Calculated properties

With RPBE, we obtain for a 2-atom Sb cluster on Ru(0001) (lowest form found, unreacted with the surface) (remark: the same calculation in r2SCAN+rVV10 missed its lab check) an energy per atom to break the cluster up completely into isolated adatoms on the surface of 0.02 eV, a dissociation energy for loss of one atom as an isolated adatom of 0.04 eV and a binding energy per atom relative to free atoms (positive = bound) of 3.95 eV. With r²SCAN+rVV10, we obtain for bis(diethylamino)silane adsorbed on a full inhibitor layer of aniline (bound by aniline → C6H6N* + ½ H2; 2.6 per nm²), less one molecule per cell, on clean Mo(110) surface (1.54 nm² cell) a shortest distance from the molecule's H to the surface's Mo of 1.83 angstrom, a shortest distance from the molecule's Si to the surface's Mo of 2.57 angstrom, a height of the precursor's Si relative to the undisturbed layer's topmost non-H atom of -0.2 angstrom and a net Bader charge on the adsorbed molecule of -0.72 e. Calculations on the reaction Si-H* + SiMe3Cl → Si-Cl* + SiHMe3 (ligand's swap with surface hydrogen) on Si(100)-(2×1):H, one H per surface dimer atom (1.18 nm² cell) with rev-vdW-DF2//r²SCAN+rVV10 (remark: not checked against measurements; the saddle covers only part of the step) yield a ΔE‡ (from the adsorbed state) of 1.50 eV, a transition-state energy relative to the separated reactants of 1.19 eV, an activation energy of the reverse reaction starting from the adsorbed products of 1.29 eV and a max(Ej − Ei) over all states i and later states j of the reaction path, including the desorbed state of 1.50 eV. With HSE06 hybrid DFT, we obtain for vacant O site in a stack of non-crystalline Al2O3 between W(110) contacts (8.4 Å from the electrode's outer plane at interface 2, in the amorphous Al2O3, at a site bonded to 3 Al, 8.8×10¹³ per cm²) (remark: one site in one model) a charge state at the electrode Fermi level of 2 e and a shortest distance across the vacancy, Al-Al of 3.23 angstrom. Calculations on HF-induced Si–Si bond scission in the silicon model cluster SiH(OH)2–SiH3 in the aqueous phase (3 further explicit waters, etchant at 1 mol/L, associative path) with DLPNO-CCSD(T)/CBS//B3LYP-D4 plus ωB97M-V/SMD solvation (remark: this method missed its lab check; the change with temperature is unreliable) yield a log10 of the Eyring rate constant per bond (s⁻¹) at 80 °C and 1 M etchant of -0.3. With r²SCAN-D4//ωB97X-D3(BJ), we obtain for the gas-phase dissociative ionization e⁻ + HfBr(NMe2)3 → HfBr(NMe2)2 + NMe2⁺ + 2 e⁻ (remark: not checked against measurements; a ground state's spin is unsure; the ion is taken intact, though it has a lower isomer) a thermochemical onset at 0 K of 12.60 eV. Calculations on Si-rich a-SiN:H (13% H) containing one added Mo atom (charge +2, Fermi level at mid-gap, mean over cells' lowest sites) with HSE06 on r²SCAN geometries (remark: not checked against measurements; the glass is a bond-switching model) yield an insertion energy relative to an isolated Mo atom of -1.81 eV. Calculations on the gas-phase dissociative ionization e⁻ + CNMe → NMe + C⁺ + 2 e⁻ (parent molecule: methyl isocyanide) with CCSD(T)//ωB97X-D3(BJ) yield a thermochemical onset at 0 K of 19.91 eV. Calculations on interstitial O in amorphous InGaZnO4 (cooled at 270 K/ps) (at a site where it rests at charge 0 as a peroxide ion, with O bonded to Ga at 2.05 Å, and O bonded to Zn at 1.98 Å, In at 2.28 Å, In at 2.29 Å, Fermi level at the conduction band minimum, against ½O2) with HISS (remark: a learned potential made the glass; not checked against measurements, and a related check on crystals missed; a single hole may be bound too weakly; one site in one model; includes a lasting rearrangement of the glass; a lower form of another sort isn't counted) yield a formation energy of the defect in the -1 charge state of 0.10 eV. Calculations on the reaction CH3NH* → CH2NH* + H* on Ir(111) with rev-vdW-DF2 yield a breaking C-H bond distance at the TS of 1.44 angstrom, an abs(ν_imag) at the TS, rigid slab of 717 cm-1, a net Bader charge of the adsorbate at the transition state of -0.15 e and a ΔZPE‡ (forward) of -0.13 eV. Calculations on the threading edge dislocation (TED) in GaN (gallium nitride) [P63mc] (Burgers vector 1/3⟨11-20⟩, line along [0001], glide plane (1-100), core structure: 8 ring, dipole array with cores 18 Å apart) with HSE06 on r²SCAN geometries (remark: this method missed its lab check) yield a highest occupied electronic state referenced to the bulk valence band edge (bulk Eg = 3.21 eV) of 0.47 eV and a lowest unoccupied state above the bulk valence band maximum, for a bulk band gap of 3.21 eV of 2.84 eV. Calculations on the reaction Ta-O + H2O → Ta-OH + H-O of one molecule with one Ta-O bond in amorphous Ta2O5 (at one 1.92 Å bond picked for a low product, with the attacked Ta bonded to 6 O, and the leaving O to 2 Ta at an angle of 143° to the bond) with rev-vdW-DF2 on r²SCAN+rVV10 geometries (remark: barely checked against measurements; a learned potential made the glass; other bonds change too; probably about 0.2 eV too low, to judge by coupled cluster on molecules; the search is unsure in glasses with a metal; includes the molecule's move from another atom, where it may react more easily; the attacked bond doesn't fully break) yield a reaction barrier measured from the molecule's most stable state beside the bond of 1.26 eV.